PET-OMat-S (machine-learned potential) predicts that Cd<sub>2</sub>SnSe<sub>3</sub>S in Cm has a heat of formation of -0.50 eV/atom.
PET-OMat-S (machine-learned potential) gives HgZn<sub>7</sub>S<sub>4</sub>Se<sub>4</sub> in P3m1 a volume of 22.7 Å3/atom.
DFT (PBEsol) gives GdSc3In2N6 in P3m1 a largest single-site spin moment (m<sub>max</sub>) of 6.778 μB.
HSE06 hybrid DFT gives Sc3In3Al2N8 in P2/m (-2% uniaxial strain along [010]) a calculated energy gap of 3.12 eV.
r2SCAN meta-GGA gives CuAl2-type AgIn<sub>2</sub> a product of resistivity and electron mean free path along the c direction of 10.49 10⁻¹⁶ Ω m².
DFT (PBEsol) gives Mo<sub>2</sub>Rh<sub>3</sub>Ni in P-6m2 a heat of formation of -0.08 eV/atom.
HSE06 hybrid DFT predicts that AgGaSe<sub>2</sub> in P4<sub>2</sub>/m has a calculated minimum vertical band gap of 3.512 eV. Experiment gives AgGaSe2 (I-42d) a band gap of 1.8 eV.
r2SCAN+rVV10 predicts that HfRuCoP<sub>2</sub> in I-4m2 has a heat of formation of -0.80 eV/atom.